Simulation summary

Task: estimate the r²SCAN result for hexagonal BLa3O9Te (P6_3).
Answer: largest squared electromechanical coupling factor for thickness-shear vibration 0.4 %, maximum clamped-film piezoelectric constant e31,f 0.25 C/m² and largest energy harvesting figure of merit e31,f²/ε 0.52 GPa